[r2SCAN] monoclinic hafnium(IV) oxide (#14), Hf-site Li, in the q = -1 charge state: Bader partial charge q on one oxygen atom lying 1.9 Å from the defect center = -1.27 e, Bader partial charge q on one oxygen atom lying 2.0 Å from the defect center = -1.33 e, Bader partial charge q on one oxygen atom lying 2.1 Å from the defect center = -0.71 e, Bader partial charge q on one oxygen atom lying 2.2 Å from the defect center = -1.33 e, Bader partial charge q on one oxygen atom lying 2.3 Å from the defect center = -0.75 e, Bader partial charge q on one oxygen atom lying 2.5 Å from the defect center = -1.32 e
[r²SCAN on r²SCAN+rVV10 geometries] (101)-oriented α-cristobalite SiO₂ with a single-silanol surface concentration of 4.9 × 10¹⁴ cm⁻², O atom (in C4H12NO3Si; bonded to 2 O) of the adsorbed product of the step O-SiMe2(NMe2)* + O3 → O-SiMe2(NMeCH2-OOOH)* (earlier: SiMe2(NMe2)2 binds at O-H and loses NMe2 as HNMe2), coverage = 0.61/nm2 (remark: the product may have lower forms; less sure, as electrons probably drifted into a level that the hole pulls down): atoms-in-molecules (AIM) charge on O with the core vacancy present and its charge counted = 0.02 e, Bader electron gain ΔN of the adsorbate in response to core ionization (overestimates the transferred charge) = 0.14
[r²SCAN on r²SCAN+rVV10 geometries] clean (0001) face of Al₂O₃ in the alpha phase, surface O atom (bonded to 2 Al, and to C of the adsorbate; 0.1 Å above the adsorbate-free surface's top heavy atom) beside intact adsorbed hexafluorobutadiene, coverage = 0.73/nm2: initial-state Bader charge of O (no core hole) = -1.41 e, atoms-in-molecules (AIM) charge on O with the core vacancy present and its charge counted = -0.83 e